Within r²SCAN, C14 ScFe2 [P63/mmc] is found to have a computed bandgap energy of 0.0 eV.
the trigonal Ta3C2(0001) surface [P-3m1, no. 164] was studied in r²SCAN, where its E_vac − EF equals 4.9 eV.
Within r²SCAN+rVV10, monoclinic RuCo2Sc8 [C2/m, no. 12] is found to have a volume of 19 Å³/atom.
Within r²SCANh, monoclinic SnZnCu2Te2Se2 [C2, no. 5] is found to have an E_form of -0.4 eV/atom.
Within r²SCAN, Y8CoNi8Bi7 [F-43m] is found to have a Js of 0.00 T.
Within r²SCAN, the tetragonal In4Ba9(100) surface [I4/m, no. 87] is found to have an E_vac − EF of 2.4 eV.
Within r²SCAN, monoclinic In2Mg2Te5 [C2, no. 5] is found to have a D_calc of 4.71 g/cm³, an energy above the convex hull of competing phases of 20 meV atom⁻¹ and an atomisation energy per atom of 2.89 eV/atom.
the orthorhombic Sn3Au3K(100) surface [Pmmn, no. 59] was studied in r²SCAN, where its surface energy equals 0.5 J/m^2.